DFT-PBEsol gives Mg<sub>4</sub>HfN<sub>4</sub> [P-43m] an atomic volume of 13.0 Å³/atom.